{"formula": "cubic Ac2AgCd", "sg": "Fm-3m, No. 225", "xc": "PBEsol", "logarithmic average phonon frequency ω_log [meV]": 6.0, "clean-limit London penetration depth [nm]": 58, "clean-limit coherence length [nm]": 169, "superconducting gap anisotropy on the Fermi surface [%]": 76, "λ⟨ω²⟩ [meV²]": 40}
{"formula": "hexagonal CaAuP", "sg": "P63/mmc, No. 194", "xc": "PBEsol", "logarithmic average phonon frequency ω_log [meV]": 12.9, "λ⟨ω²⟩ [meV²]": 54}
{"formula": "orthorhombic ZrIrPtCu", "sg": "Pmmm, No. 47", "xc": "PBEsol", "logarithmic average phonon frequency ω_log [meV]": 14.8, "λ⟨ω²⟩ [meV²]": 33}
{"formula": "NiAs-type TiAs", "sg": "P63/mmc, No. 194", "xc": "PBEsol", "logarithmic average phonon frequency ω_log [meV]": 19.9, "λ⟨ω²⟩ [meV²]": 197}